Computed values

Within GGA-PBEsol, YNi6Ge6 (space group P6/mmm) is found to have a bulk modulus K of 156 GPa.
Within GGA-PBEsol, Al3In5O12 (space group Imm2) is found to have a bulk modulus K of 164 GPa.
Within r²SCAN, LiAgHgBr4 (space group I-4) is found to have a bulk modulus K of 14 GPa.
Within r²SCAN, Sr3In3Sn2GeH3 (space group R3) is found to have a bulk modulus K of 41 GPa.
Pt4CoNi3Ga4 (space group P-1) was studied in PET-OMat-S (machine-learned potential), where its bulk modulus K equals 176 GPa.
CaCr2B6 (space group Immm) was studied in GGA-PBEsol, where its bulk modulus K equals 223 GPa.
Within GGA-PBEsol, Ag3CuIn (space group Pnma) is found to have a bulk modulus K of 111 GPa.
Within GGA-PBEsol, Ba2PdAu6Si (space group R-3m) is found to have a bulk modulus K of 84 GPa.